Calculated properties

Si(100)-(2×1):H (one H per dimer atom), reaction Si-H* + MgCp2 → Si-C5H5* + MgH(C5H5) (ligand's swap with surface hydrogen), 1.18 nm² supercell by r2SCAN+rVV10 (remark: its k-points omit Γ, so the gap may be too wide) => pre-reaction HOMO level of the slab relative to E_vac -5.26 eV, pre-reaction slab LUMO (vs. vacuum) -3.56 eV, highest occupied orbital energy E_HOMO of the reacted slab (vacuum level at zero, any gaseous product desorbed) -5.18 eV
amorphous Si2N2O terminated with 1.7 NH2, 3.4 OH and 3.4 NH groups per nm², etch step (*O)Si(OH)3 + H2O(g) → *OH + Si(OH)4(g) (H2O breaking the last Si-O back bond, with a neighbouring group of the surface as the proton's relay; once the site has reacted with 2 H2O), reaction site: Si, initial bonds to O: 1.62, 1.62, 1.63 and 1.63 Å, bond broken: 1.62 Å, cell area: 1.18 nm² by r2SCAN+rVV10 (remark: its edge-sharing tetrahedra may be unusually reactive; one patch of a glass that a learned potential made; one site of one small amorphous model; the surface is metastable, as it has a lower form) => top of the slab's occupied states relative to vacuum at the end of the step, with any evolved gas removed -5.89 eV, lowest unoccupied eigenvalue of the reacted slab, referenced to the vacuum level, with no gas-phase products present -1.46 eV, Δμ⊥ per cell (outward positive, post-step minus pre-step surface, any gas product gone) -0.03 e Å
hydrogen-terminated germanium (111) with one Ge-H bond per top-layer atom, etch step (*Ge)SiH(OH)2 + HF(g) + H2O(g) → *GeH + H2O(g) + SiHF(OH)2(g) (HF breaking the last Si-Ge back bond, with H2O as the proton's relay), 1.25 nm² surface cell by r2SCAN+rVV10 (remark: its k-points omit Γ, so the gap may be too wide) => E_HOMO (slab, before reaction, vs. vacuum) -5.02 eV, E_LUMO (slab, before reaction, vs. vacuum) -3.53 eV, top of the slab's occupied states relative to vacuum at the end of the step, with any evolved gas removed -4.69 eV, lowest unoccupied eigenvalue of the reacted slab, referenced to the vacuum level, with no gas-phase products present -3.20 eV
amorphous SiO2 with 2.1 OSiMe3 and 2.1 OH per nm², etch step (*O)3Si(OSi(CH3)3) + HF(g) + H2O(g) → (*O)3SiF + H2O(g) + Si(CH3)3(OH)(g) (HF replacing OSi(CH3)3, with H2O as the proton's relay), at the Si that starts bonded to O at 1.59, O at 1.61, O at 1.65 and O at 1.65 Å, whose 1.59 Å bond breaks, 1.45 nm² cell by r2SCAN+rVV10 (remark: one patch of a glass that a learned potential made; one site of one small amorphous model; the product has a lower form) => top of the slab's occupied states relative to vacuum at the end of the step, with any evolved gas removed -7.18 eV, lowest unoccupied eigenvalue of the reacted slab, referenced to the vacuum level, with no gas-phase products present -1.56 eV, Δμ⊥ per cell (outward positive, post-step minus pre-step surface, any gas product gone) -0.13 e Å